DFT results

bare W(110), reaction SiH3(NiPr2) → SiH3* + NiPr2* (dissociative adsorption), 1.13 nm² cell / r²SCAN+rVV10 / q_Bader of the reacting W atom at the TS 0.50 e / q_Bader of the reacting Si atom at the TS 1.32 e / q_Bader of the reacting N atom at the TS -1.14 e